DFT results

[r²SCAN, harmonic] Ni2BeSi (No. 225), element: Ni: one-dimensional root-mean-square displacement of nickel at 298 K from r2SCAN = 0.081 Å
[Boltzmann equation in r²SCAN+rVV10] Ca2HgF6 (No. 164), temperature: 300: orientation-averaged phonon thermal conductivity at 300 K from r²SCAN Boltzmann transport calculations = 3.55 W/m-K
[r²SCAN+rVV10] CaHf2Se4 (No. 10): minimum plasma energy over polarizations = 1.88 eV, planar-surface αs = 59 %, plasmonic FOM (−Re ε/Im ε) at 633 nm = 0.00, power reflection coefficient at 633 nm = 16 %, visible light transmittance of a film 200 nm thick = 7 %, polarization contrast in reflectance at 633 nm = 22 points
[RPBE] CsCl-type CaPd, compare: structure: GGA-RPBE atomic volume = 23.21 Å³/atom, ΔEf (RPBE) = -0.651 eV/atom
[r2SCAN meta-GGA] HoCuS2 (Pnma) (remark: without LO-TO splitting): maximum zone-center phonon frequency (no LO-TO splitting) = 369 1/cm
[r²SCAN+rVV10] Li6ZnO4 (No. 137) (remark: without LO-TO splitting): maximum zone-center phonon frequency (no LO-TO splitting) = 702 1/cm
[r2SCAN meta-GGA] Ge2SiO6 (C2) (remark: without LO-TO splitting): maximum zone-center phonon frequency (no LO-TO splitting) = 1049 1/cm
[r2SCAN meta-GGA] Zr3Ir (No. 121): computed electronic band gap = 0.00 eV; vs measured: band gap 0 eV (a metal, no gap)